Simulation summary

We ran HSE06 on the (C_O + W_Hf) complex in m-HfO2 (remark: C_O–W_Hf can rearrange into a lower defect) and found that its binding energy (positive if they attract) (Fermi level at mid-gap) is 2.93 eV and its binding energy (positive if they attract) (between neutral defects) is 3.83 eV.